Simulation summary

1. bare Pt(111), one impact of a neutral 6.8 eV Xe atom, incident at 45° from the normal, on a line that passes 0.92 Å from Pt at the top and 1.05 Å from Pt at the top, slab at 0 K: r2SCAN molecular dynamics (remark: not checked against measurements; one trajectory, not a mean) kinetic energy of the scattered Xe 3.37 eV, fraction of incident energy retained by the reflected Xe 49.5 %, angle between the outgoing direction of the reflected Xe and the surface normal 47 degrees, deflection angle of the reflected Xe from its incoming direction 88 degrees